Q: What does r2SCAN give for BLiSi in #186?
A: The volume is 10 Å³ per atom.

Task: estimate the r2SCAN+rVV10 result for Cs<sub>2</sub>NiTe<sub>2</sub>(601) in #55 (treated as non-magnetic).
Answer: surface energy 0.4 J/m²

Task: estimate the PBEsol result for C<sub>4</sub>CaW<sub>4</sub>(120) in #87.
Answer: work function 3.6 eV

Q: What does r2SCAN give for ordered Mg<sub>0.5</sub>Cd<sub>0.5</sub>P<sub>2</sub> in #22?
A: The shear modulus is 26 GPa and the Young's modulus is 67 GPa.

Task: estimate the r2SCAN result for PPtTa<sub>4</sub>(211) in #124.
Answer: work function 4.4 eV

Task: estimate the r2SCAN result for Cs4MgZn5Te8 in C2.
Answer: volume 36 Å³ per atom

Q: What does phonons at Γ and the response to a field (r2SCAN+rVV10) give for TlPb4LaSe6 in I41/amd (temperature: 600, bands: hse06, carriers: holes, doping: 19)?
A: The static permittivity, as AMSET was given it is 82.6 and the polar phonon's effective energy is 16 meV.

Task: estimate the r2SCAN result for BCoTi in #63.
Answer: magnetic moment 0.5 μB per atom

Q: What does r2SCAN give for a PmCu2BS4(101) slab in I-42m?
A: The surface energy is 0.7 J/m².

Q: What does r2SCAN, for the best-conducting or the mean polarisation give for Al<sub>4</sub>NaO<sub>27</sub>Re<sub>4</sub>W<sub>3</sub> in #26 (wavelength: 633, thickness: 10)?
A: The energy of the lowest plasmon for the best-conducting or the mean polarisation is 1.84 eV.

Q: What does r2SCAN give for CsAlS2 in C2/c?
A: The formation energy is -1.5 eV per atom.

Q: What does rev-vdW-DF2 give for As<sub>2</sub>Se<sub>2</sub>Ti in #166?
A: The magnetic moment is 0.0 μB per atom.

Q: What does r2SCAN give for AlHg<sub>2</sub>LiPo<sub>4</sub> in #82?
A: The density is 7.40 g/cm³, the energy above competing phases is 14 meV/atom and the cohesive energy is 2.17 eV/atom.

Task: estimate the r2SCAN result for AsGa<sub>2</sub>Ge in #115.
Answer: spin polarisation of the current, negative for the minority spin 0.00 %, lowest plasma frequency of any direction 3.01 eV, highest plasma frequency of any direction 5.00 eV, resistivity times mean free path 21.4 10⁻¹⁶ Ω m², resistivity times mean free path, along the best axis 17.3 10⁻¹⁶ Ω m² and resistivity times mean free path, along the worst axis 40.9 10⁻¹⁶ Ω m²

Task: estimate the r2SCAN result for O<sub>2</sub>SbSc<sub>2</sub>(102) in #139.
Answer: surface energy 0.8 J/m²

Task: estimate the r2SCAN result for 2H-copper aluminum oxide(10-10).
Answer: ionization energy 4.8 eV

Task: estimate the PBEsol result for MgAlTi6N8 in Fm-3m (wavelength: 633, thickness: 10).
Answer: yellowness b* -10, chroma C* 19, share of sunlight that a flat surface absorbs 42 %, transmittance of daylight through a film 10 nm thick 70 %, width of the hyperbolic range of photon energy 0.00 eV and contrast of the reflectance between polarisations at 633 nm 0 points

Q: What does PBEsol give for B<sub>4</sub>HoV in #191?
A: The volume is 9 Å³ per atom.

Q: What does r2SCAN, from the optical spectrum give for Ca<sub>5</sub>Li<sub>2</sub>O<sub>10</sub>Sc<sub>4</sub> in #166?
A: The plasma energy of the free electrons is 2.40 eV.

Task: estimate the r2SCAN result for ordered TaFe<sub>2</sub>In<sub>0.5</sub>Ga<sub>0.5</sub> in #123.
Answer: shear modulus 94 GPa and Young's modulus 236 GPa

Q: What does AMSET without the carriers' screening of phonons (r2SCAN's bands fitted to HSE06's, with spin-orbit coupling) give for Cu2Ga2Se3S in C2?
A: The mobility with 10¹⁹ electrons per cm³ at 600 K by AMSET is 187 cm²/(V s).

Q: What does r2SCAN give for H<sub>4</sub>Mg<sub>4</sub>Pt<sub>3</sub> in #139?
A: The bulk modulus is 97 GPa.

Task: estimate the r2SCAN result for As<sub>2</sub>Be<sub>8</sub>GeSe<sub>7</sub>Si<sub>2</sub> in #25.
Answer: bulk modulus 80 GPa

Task: estimate the r2SCAN+U result for K2CoO3 in Cmcm.
Answer: magnetic moment 0.0 μB per atom